At the r2SCAN+rVV10//rev-vdW-DF2 level, the reaction BF* + H* → HF* + B* on Ir(211) (remark: not checked against measurements) shows a reaction energy (each species adsorbed separately) of 1.87 eV.
At the LAK on r2SCAN geometries level, an O atom (bonded to 1 In and 2 Ga; 2.99 Å from the defect) at interstitial H (charge +1; as a hydroxyl; nearest metals Ga at 2.4 Å, Zn at 2.6 Å, Ga at 3.2 Å, In at 3.2 Å and Ga at 3.4 Å) in InGaZnO4 in a low-density amorphous state at 4.75 g/cm³ (remark: such values missed their lab check; a learned potential made the glass; includes a lasting rearrangement of the glass) shows a quadrupole coupling C_Q of ¹⁷O of 3.26 MHz.
According to PBEsol + Landauer transport, interstitial N at the Σ3 (111)[1-10] symmetric tilt grain boundary in CsCl-type NiAl (3.52 solute atoms per nm²) (remark: the same calculation in r2SCAN missed its lab check on pure metals' clean boundaries; may not be converged) has a specific resistance added to the clean boundary's of 0.121 fΩ m², a specific resistance of 0.800 fΩ m², a mean electron reflection probability of 46.4 % and a Landauer conductance per area of 0.5802 ×10¹⁵ S/m².
At the r2SCAN+rVV10 level, HfCp2Cl2 adsorbed on bare W(110) (molecular adsorption, coverage 0.88 nm⁻²) (remark: at best metastable, as a reacted form is lower in r2SCAN+rVV10) shows a net Bader charge on the adsorbate of -0.46 e and a work function change on adsorption of -1.86 eV.